DFT results

| Crystal | Space group | System | Theory | Remark | Result | experiment |
|---|---|---|---|---|---|---|
| monoclinic Mg₂TiO₄ (magnesium orthotitanate) | C2 | - | r2SCAN | - | energy above hull 10 meV/atom; cohesive energy 5.94 eV/atom; density 3.55 g/cm³ | Mg2TiO4 (inverse spinel, Fd-3m): density 3.55 g/cm³ |
| orthorhombic C₆H₈NNaO₅ | Ima2 | - | r2SCAN+rVV10 shifted to the HSE06 gap | - | computed onset above band gap 0.10 eV; onset of direct absorption at 10 per μm 3.10 eV; direct absorption at 589 nm 0.00 per μm; efficiency of an ideal solar cell 0.5 μm thick by direct absorption 5.5 % | - |
| monoclinic CsAsTe₂ | P2₁/c | - | r2SCAN+rVV10 | - | formation energy -0.56 eV/atom | - |
| hexagonal VCrB₄ | P6/mmm | - | r2SCAN | - | quadrupole coupling size (Cr) 8.49 MHz; highest NQR line (Cr) 4.25 MHz; field gradient Vzz (B) 0.43 ×10²¹ V/m²; field gradient's asymmetry (B) 0.00; quadrupole coupling size (B) 0.423 MHz; highest NQR line (B) 0.212 MHz | - |
| monoclinic AuAs₂Te | P2/m | - | r2SCAN | - | colour CIELAB (L*) 90; colour CIELAB (a*) 1; colour CIELAB (b*) 1; colour CIELAB (C*) 2 | - |
| orthorhombic ScTi₂Pd₃ | Cmmm | - | r2SCAN | - | mean Bader charge (Sc) 1.57 e; mean Bader charge (Ti) 1.35 e; mean Bader charge (Pd) -1.43 e | - |
| ZrAsS | Immm | - | r2SCAN | - | unscreened plasma energy of free electrons 1.75 eV; least unscreened plasma energy over polarisations 0.90 eV; lowest plasmon 20.23 eV; sunlight absorbed by an opaque piece 56 %; daylight through a 10 nm film 27 %; width of hyperbolic range 0.20 eV | - |
| tetragonal Mg₂Pd₆Au | P4₂/mnm | - | r2SCAN | - | interband ε2 (0.5 eV) 72; interband ε2 (0.75 eV) 58; interband ε2 (1 eV) 44; interband ε2 (1.25 eV) 34; interband ε2 (1.5 eV) 26; interband ε2 (2 eV) 18 | - |
| VRh3 | Pm-3m | - | r2SCAN | metallic, and in good metals electrons carry most of the heat | electronic thermal conductivity by Wiedemann Franz at 300 K 70 W/(m K); bulk over shear modulus 1.64; longitudinal sound speed 6.76 km/s; transverse sound speed 3.92 km/s; mean sound speed 4.35 km/s; Debye temperature 544 K; minimum lattice thermal conductivity 1.4 W/(m K) | - |
| rhombohedral PdAu₂Bi₄ | R-3m | - | r2SCAN+rVV10 | - | colour CIELAB (L*) 86; colour CIELAB (a*) 0.00; colour CIELAB (b*) 4; colour CIELAB (C*) 4 | - |
| inverse perovskite Yb₃SnO | - | Mössbauer signal from 119Sn nuclei | r2SCAN | - | isomer shift against CaSnO3 or SnO2 (Sn) 1.60 mm/s; quadrupole splitting (Sn) 0.00 mm/s | - |
| CsBaVTe4 | P21/m | - | r2SCAN+rVV10 | - | nearest neighbours (V–Te) 2.47 Å; nearest neighbours (Ba–Te) 3.48 Å; nearest neighbours (Cs–Te) 3.81 Å | - |
| La2Fe2C3 | C2/m | - | r2SCAN | metallic, and in good metals electrons carry most of the heat | bulk over shear modulus 1.93; longitudinal sound speed 5.03 km/s; transverse sound speed 2.79 km/s; mean sound speed 3.11 km/s; Debye temperature 376 K; minimum lattice thermal conductivity 0.98 W/(m K) | - |
| orthorhombic KTaP₂O₆(P₂O₇) | P2₁2₁2₁ | - | r2SCAN shifted to the HSE06 gap | - | refractive index at 589 nm (along a) 1.65; refractive index at 589 nm (along b) 1.67; refractive index at 589 nm (along c) 1.67 | - |
| CoNi | P-6m2 | - | r2SCAN | - | magnetic moment 1.28 μB/atom | Co0.5Ni0.5 (alloy, Fm-3m): saturation moment per atom 1.14 μB |
| monoclinic C₂₂H₁₇P | P2₁ | - | r2SCAN+rVV10 | - | electron effective mass 2.30 m_e | - |